We ran r2SCAN ΔSCF on r2SCAN+rVV10 geometries on a surface O atom (bonded to H and 2 Al, and to Hf of the adsorbate; donating an H bond to O; level with the adsorbate-free surface's top heavy atom) beside the adsorbed product of the step O-Hf(NEtMe)3* + H2O → O-Hf(NEtMe)2(OH)* + HNEtMe (earlier: Hf(NEtMe)4 binds at O-H and loses NEtMe as HNEtMe) on hydroxyl-terminated α-Al2O3(0001) at a bridging OH coverage of 15.3 nm⁻² (areal coverage of 0.73 per square nanometer) (remark: its lab check passed, but had no case like this; the product may have lower forms) and found that its O 1s binding energy (referenced to the vacuum level of the adsorbate-free surface, calibrated to one measured line) is 535.98 eV, its ΔEB(O 1s) relative to the substrate line is 1.74 eV, its O 1s CLS in the initial-state approximation, relative to the substrate peak is 1.31 eV and its final-state contribution to the O 1s core-level shift relative to the substrate peak is 0.43 eV.

We ran DFT-HSE06 on cobalt at an interstitial site (Co_i) in monoclinic HfO2 (No. 14) (charge 0, spin 1/2, about C1 symmetry, nucleus: O with 1 Co at 2.16 Å and 4 Hf at 2.18 to 2.29 Å, 2.16 Å from the atom with the most spin) and found that its ¹⁷O HFC principal value Aii (lowest in magnitude) is -29.0 MHz, its oxygen-17 hyperfine interaction tensor eigenvalue with the middle absolute value is -29.8 MHz, its ¹⁷O HFC principal value Aii (greatest in magnitude) is -48.9 MHz and its core-polarisation term of the isotropic ¹⁷O HFCC is 4.09 MHz.

We ran scalar-relativistic r2SCAN on a pair of neutral Sr and Lu atoms in vacuum (best candidate found for the electronic ground state) and found that its excitation energy from the lowest to the next electron configuration found at 2.6 Å is 0.73 eV, its excitation energy from the lowest to the next electron configuration found at 2.8 Å is 0.70 eV and its excitation energy from the lowest to the next electron configuration found at 3 Å is 0.50 eV.

We ran HISS on H interstitial in amorphous Ga2O3 (structure 1, 180 atoms per cell, EF = EC, μ = ½E(H2)) (remark: a learned potential made the glass; not checked against measurements) and found that its min. E_f over sites (charge state +1) is 0.06 eV, its energy of formation at the most favourable site (charge -1, only the hydride included at -1) is -0.17 eV and its ΔEf of OH adjacent to two trapped electrons at its lowest-energy site (q = -1) is -0.31 eV.

When BNB* on Mo(321) is calculated with RPBE//rev-vdW-DF2 (remark: the same calculation in rev-vdW-DF2 missed its lab check), the ΔE_form with BH3, NH3 and H2 gases as the energy reference is -2.61 eV.

When interstitial Ni in α-AlF3 (R-3c) is calculated with r2SCAN with HSE06 band edges (remark: a lower state may be missing; less sure for a partly filled d or f shell; the host's gap may be too narrow), the (+/0) charge transition level above the VBM is 8.46 eV, the (+/0) charge transition level below the CBM is 2.05 eV, the (0/-) charge transition level above the VBM is 9.09 eV, the (0/-) charge transition level below the CBM is 1.43 eV, the (-/2-) charge transition level above the VBM is 9.43 eV and the (-/2-) charge transition level below the CBM is 1.09 eV.

We ran CCSD(T)//PBE0-D3(BJ) on the gas-phase reaction SeH(OSiMe3) → SeH + OSiMe3 (remark: not checked against measurements) and found that its bond dissociation enthalpy at 298 K is 265.4 kJ mol⁻¹.

We ran ωB97M-V//ωB97X-D3(BJ) on the gas-phase dissociation InMe(SH) → InMe + SH (remark: not checked against measurements) and found that its BDE(0 K) is 1.83 eV.

When an O atom (bonded to 2 In, 1 Ga and 1 Zn; 3.55 Å from the defect) at an O vacancy holding one H (charge -1; as H on metal; the missing O was bonded to 3 In and 1 Ga; nearest metals In at 2.1 Å, In at 2.3 Å, Ga at 2.4 Å, In at 2.6 Å and Ga at 3.7 Å) in InGaZnO4 in the amorphous phase is calculated with HSE06 on r2SCAN geometries (remark: such values missed their lab check; a learned potential made the glass; metals trap two of the electrons, and in HSE06 such forms are almost never as stable as charge +1; the sign means little, as η is near 1), the ¹⁷O quadrupolar coupling constant C_Q is -3.99 MHz.

When an O atom (bonded to 1 In, 1 Ga and 1 Zn; 2.98 Å from the defect) at an O vacancy holding one H (charge -1; as H on metal; the missing O was bonded to 1 In, 2 Ga and 1 Zn; nearest metals Ga at 1.6 Å, In at 1.8 Å, Ga at 2.1 Å, Zn at 2.6 Å and Zn at 3.6 Å) in a-In–Ga–Zn–O with cation ratio In:Ga:Zn = 1:2:1 is calculated with HSE06 on r2SCAN geometries (remark: such values missed their lab check; a learned potential made the glass; metals trap two of the electrons, and in HSE06 such forms are almost never as stable as charge +1), the ¹⁷O quadrupolar coupling constant C_Q is 5.00 MHz.

When substitutional arsenic complexed with substitutional zinc (As_Si–Zn_Si) in diamond cubic Si (charge +1, spin 1, about C3v symmetry, nucleus: Si with 3 Si at 2.33 to 2.35 Å and 1 Zn at 2.44 Å, 2.44 Å from the atom with the most spin, mean of 3 alike) is calculated with DFT-HSE06 (remark: the ground state is unsure; probably depends on the cell's size; the isotropic part lacks core polarization), the ²⁹Si HFC Axx (principal value of smallest magnitude) is -12.9 MHz, the middle principal silicon-29 HFC value by magnitude is -14.1 MHz and the ²⁹Si HF tensor principal value Aii (largest in magnitude) is -54.8 MHz.

We ran RPBE ΔSCF on r2SCAN+rVV10 geometries on a surface Si atom (bonded to 2 Co and Si, and to O of the adsorbate; 0.1 Å above the adsorbate-free surface's top heavy atom) beside adsorbed atomic O on clean Si-Co-Si trilayer-terminated CoSi2(111) (areal coverage of 0.91 per square nanometer) (remark: its lab check passed, but had no case like this; a bond of the surface opens) and found that its Si 2p3/2 core-electron binding energy (CEBE) from EF on a scale anchored to one measured line is 99.37 eV and its ΔEB(Si 2p3/2) relative to the substrate line is -0.13 eV.